Calculated properties

According to r²SCAN+rVV10, a neutral Se vacancy (V_Se) (next to 1 In and 3 Ti) in InTi4CuSe8 (I-4m2) (28-atom supercell, elemental reference states) has a formation energy of 2.07 eV. According to DFT (r2SCAN), a neutral Mn vacancy (V_Mn) in Ga3Ir4Mn (I4/mmm) (32-atom supercell, elemental reference states) (remark: doubtful) has a formation energy of 1.96 eV. According to r²SCAN+D3(BJ), a neutral Te antisite on the Zr site (Te_Zr) in a sheet of ZrTeS4 (36-atom supercell, elemental reference states) has a formation energy of 5.66 eV. According to hybrid DFT (HSE06), a neutral Pd vacancy (V_Pd) (next to 7 Ga, 1 Hf and 6 Pd) in Ga2Pd3Hf (P-3m1) (36-atom supercell, elemental reference states) (remark: doubtful: it includes the strain energy of another functional's geometry) has a formation energy of 1.65 eV. According to r²SCAN+D3(BJ)-ATM, a neutral B antisite on the Ga site (B_Ga) in GaBP2 (Pmc2_1) (32-atom supercell, elemental reference states) has a formation energy of 0.52 eV. According to PET-OMat-S (machine-learned potential), a neutral Al vacancy (V_Al) in Al2Mo2Ti (P4/mbm) (30-atom supercell, elemental reference states) has a formation energy of 2.89 eV. According to r²SCAN+D3(BJ), a neutral Se vacancy (V_Se) (site 8 of 10) in MoNb2Ta2Se10 (R3m) (45-atom supercell, elemental reference states) has a formation energy of 2.54 eV. At the DFT-PBEsol level, a neutral Zr antisite on the Cu site (Zr_Cu) in CuZr2As4 (P-4m2) (28-atom supercell, elemental reference states) (remark: doubtful) shows a formation energy of 0.95 eV. According to r²SCAN+D3(BJ)-ATM, a neutral native Al interstitial (Al_i) in Al3In4P7 (R3m) (42-atom supercell, elemental reference states) has a formation energy of 3.55 eV. According to hybrid DFT (HSE06), a neutral Pd vacancy (site 3 of 7) in Pd14CuBi (Amm2) (32-atom cell, from the pure elements) (remark: doubtful: it includes the strain energy of another functional's geometry) has a formation energy of 1.16 eV. At the optPBE-vdW level, a neutral Ir antisite on the Ga site (Ir_Ga) in GaIrZr4 (P4/mcc) (24-atom supercell, elemental reference states) shows a formation energy of -0.73 eV. At the MACE-MPA-0 (machine-learned potential) level, a neutral Mn antisite on the Ni site (Mn_Ni) (site 2 of 5) in Ni14FeMn (P4/mmm) (32-atom supercell, elemental reference states) shows a formation energy of -0.54 eV.